Computed values

Y6Au5Sn in Cmmm, (010)-oriented surface, 22.8-Å-thick slab | GGA-PBEsol | theoretical Eg 0.00 eV
NpH2 in Fm-3m, Hf-for-Np substitution, site fraction 1/16 | DFT-LDA (remark: not the ground state) | DOS near EF (about ±0.4 eV) 1.575 states/eV per atom | spin polarization near the Fermi level 78.29 % | net spin magnetisation per cell 55.71 μ_B | largest atomic spin magnetic moment 2.810 μ_B
CaMg2Au2 in I4/mmm, In-for-Mg substitution, site fraction 1/10 | GGA-PBEsol | DOS near EF (about ±0.4 eV) 0.444 states/eV per atom
HfPdNiAl in P63mc | GGA-PBEsol | lowest optical phonon frequency at Γ (imaginary shown as negative) 89.56 cm^-1
Hf2Nb2Ti3C7 in R-3m, B-for-C substitution (next to 3 Hf and 3 Nb), with 14.3% boron | WC | DOS near EF (about ±0.4 eV) 0.236 states/eV per atom
Y3Sc2 in C2/c, (001) surface, 4.1 Å film | HISS | theoretical Eg 0.00 eV
δ-Al3Ni2 in P-3m1, (11-20) surface, 6.0 Å film | r²SCAN+rVV10 (remark: doubtful) | DOS near EF (about ±0.2 eV) 0.476 states/eV per atom
CuSnBi in F-43m, neutral Cu vacancy, 24-atom cell, from the pure elements | GGA-PBEsol (remark: doubtful) | defect formation energy -0.18 eV